Computed values

[PBE] BaSeS (space group Cc): transverse acoustic velocity vT in polycrystalline form = 1.692 km/s, elastic-constant Debye temperature TD = 177.9 K
[LDA] SiGe7 (space group P-43m): transverse acoustic velocity vT in polycrystalline form = 3.330 km/s, elastic-constant Debye temperature TD = 393.6 K
[SevenNet-0 (machine-learned potential)] CoMn₃B₄ (space group Pm): transverse acoustic velocity vT in polycrystalline form = 3.300 km/s, elastic-constant Debye temperature TD = 549.0 K
[PET-OMat-S (machine-learned potential)] ordered Zn₀.₈Cd₀.₂S₀.₂Se₀.₄Te₀.₄ (space group Cm): transverse acoustic velocity vT in polycrystalline form = 2.097 km/s, elastic-constant Debye temperature TD = 234.2 K
[MACE-MPA-0 (machine-learned potential)] Lu2Co5RuB4 (space group Cmmm): transverse acoustic velocity vT in polycrystalline form = 3.269 km/s, elastic-constant Debye temperature TD = 485.7 K
[PET-MAD-S 1.6+D3(BJ) (machine-learned potential)] ordered Sc₀.₆₂₅Al₀.₁₂₅In₀.₂₅N (space group P2): transverse acoustic velocity vT in polycrystalline form = 5.090 km/s, elastic-constant Debye temperature TD = 750.7 K
[LDA] ordered Sn₀.₁₂₅Si₀.₃₇₅Ge₀.₅ (space group P4̄3m): transverse acoustic velocity vT in polycrystalline form = 3.400 km/s, elastic-constant Debye temperature TD = 399.0 K
[PBE] SnSi₂Ge₃ (space group Pmn2₁): transverse acoustic velocity vT in polycrystalline form = 3.204 km/s, elastic-constant Debye temperature TD = 363.4 K
[MACE-MPA-0 (machine-learned potential)] Ta₄ScLuY₂O₁₆ (space group C2): transverse acoustic velocity vT in polycrystalline form = 2.859 km/s, elastic-constant Debye temperature TD = 414.5 K
[PET-MAD-S 1.6 (machine-learned potential)] Ir₃TeSe₅ (space group Cm): transverse acoustic velocity vT in polycrystalline form = 2.190 km/s, elastic-constant Debye temperature TD = 265.3 K
[PET-OMat-S (machine-learned potential)] Mn2Fe5Co (space group C2/m): transverse acoustic velocity vT in polycrystalline form = 3.175 km/s, elastic-constant Debye temperature TD = 468.5 K
[r²SCAN] Zr₂CN (space group P4/mmm): transverse acoustic velocity vT in polycrystalline form = 5.183 km/s, elastic-constant Debye temperature TD = 733.1 K